Simulation summary

the initial complex formed between Mo(CH2CHCHCH2)2 and CH3CH2I in the gas phase before the oxidative-addition step that yields Mo(CH2CHCHCH2)2(C2H5)I (triplet spin state) was studied in PW6B95-D3(BJ)//ωB97X-D3(BJ) (remark: not checked against measurements), where its H_rel (298 K, separated reactants as zero) equals -56.3 kJ mol⁻¹.
an intermediate of the gas-phase ligand exchange Ti(CH3)3Br + Al(CH3)3 → Ti(CH3)4 + Al(CH3)2Br (singlet, with both the old and the new bonds, off the path) was studied in r²SCAN-D4//ωB97X-D3(BJ) (remark: not checked against measurements), where its H_rel (298 K, separated reactants as zero) equals -21.0 kJ mol⁻¹.